[HSE06 on r2SCAN geometries] a-InGaZnO₄ (low density, 5.53 g/cc), Ga atom (bonded to 4 O; 3.37 Å from the defect) at an O vacancy holding two H (charge +2; as one H on metal and a hydroxyl; the missing O was bonded to 4 In; nearest metals In at 2.3 Å, In at 2.3 Å, In at 2.3 Å, In at 2.6 Å and Ga at 3.6 Å) (remark: such values missed their lab check; a learned potential made the glass): C_Q (e²qQ/h) of ⁷¹Ga = 20.3 MHz